| Compound | System | Method | Remark | Result |
|---|---|---|---|---|
| a-InGaZnO4 at a low density of 5.24 g/cm³ | O atom (bonded to 2 Ga and 1 Zn; 3.58 Å from the defect) at interstitial H (charge -1; as H on metal; nearest metals Zn at 1.7 Å, Zn at 1.8 Å, Zn at 2.9 Å, In at 3.0 Å and Ga at 3.6 Å) | LAK on r2SCAN geometries | such values missed their lab check; a learned potential made the glass; usually not the lowest form at this charge; includes a lasting rearrangement of the glass | C_Q(¹⁷O) 3.93 MHz |
| amorphous Ga-Zn-O with Ga:Zn = 1:1 | O atom (bonded to 2 Ga and 1 Zn; 3.11 Å from the defect) at interstitial H (charge +1; as a hydroxyl; nearest metals Ga at 2.3 Å, Zn at 2.3 Å, Ga at 2.4 Å, Ga at 2.6 Å and Zn at 2.8 Å) | HSE06 on r2SCAN geometries | such values missed their lab check; a learned potential made the glass | C_Q(¹⁷O) 4.55 MHz |
| amorphous In-Ga-Zn-O (In:Ga:Zn = 3:1:2) | O atom (neighbours Ga at 1.85 Å (which has 4 O), In at 2.03 Å (5 O), In at 2.08 Å (5 O); 3.81 Å from the defect) at interstitial H (charge -1; as H on metal; nearest metals Zn at 1.7 Å, In at 1.9 Å, Ga at 2.4 Å, Zn at 3.2 Å and In at 3.3 Å) | LAK on r2SCAN geometries | such values missed their lab check; a learned potential made the glass; usually not the lowest form at this charge | C_Q(¹⁷O) 3.88 MHz; EFG asymmetry parameter η 0.40 |
| amorphous In-Ga-Zn-O (In:Ga:Zn = 1:1:2) | O atom (bonded to 1 Ga and 3 Zn at 1.95 to 2.07 Å), defect-free, quenched sample 2 | r2SCAN with semicore states | such values missed their lab check; a learned potential made the glass; the sign means little, as η is near 1 | C_Q(¹⁷O) 1.95 MHz |
| amorphous In-Ga-Zn-O (In:Ga:Zn = 5:1:3) | O atom (bonded to 3 In and 1 Zn; 3.92 Å from the defect) at interstitial H (charge +1; as a hydroxyl; nearest metals Zn at 2.4 Å, In at 2.5 Å, In at 2.8 Å, In at 3.0 Å and In at 3.1 Å) | LAK on r2SCAN geometries | such values missed their lab check; a learned potential made the glass | C_Q(¹⁷O) -2.46 MHz |
| amorphous In-Ga-Zn-O (In:Ga:Zn = 3:1:1) | O atom (bonded to 3 In and 1 Ga; 2.93 Å from the defect) at an O vacancy (charge 0; the missing O was bonded to 2 In and 1 Ga; nearest metals Ga at 1.6 Å, In at 1.9 Å, In at 2.6 Å, In at 3.5 Å and In at 3.7 Å) | HSE06 on r2SCAN geometries | such values missed their lab check; a learned potential made the glass; it may ionize in a larger cell | C_Q(¹⁷O) -2.40 MHz |
| amorphous Ga-Zn-O with Ga:Zn = 1:2 | O atom (bonded to 1 Ga and 3 Zn; 3.24 Å from the defect) at an O vacancy holding one H (charge +1; as H on metal; the missing O was bonded to 2 Ga and 1 Zn; nearest metals Ga at 1.7 Å, Zn at 2.9 Å, Ga at 3.0 Å, Zn at 3.4 Å and Zn at 3.4 Å) | r2SCAN | such values missed their lab check; a learned potential made the glass | C_Q(¹⁷O) 3.21 MHz; EFG asymmetry parameter η 0.31 |
| amorphous In-Ga-O with In:Ga = 2:1 | O atom (bonded to 4 In; 3.32 Å from the defect) at an O vacancy holding one H (charge -1; as H on metal; the missing O was bonded to 2 In and 1 Ga; nearest metals In at 1.8 Å, In at 2.2 Å, Ga at 2.9 Å, Ga at 3.2 Å and Ga at 3.2 Å) | r2SCAN | such values missed their lab check; a learned potential made the glass; it may ionize in a larger cell; metals trap two of the electrons, and in HSE06 such forms are almost never as stable as charge +1 | C_Q(¹⁷O) -2.02 MHz; EFG asymmetry parameter η 0.26 |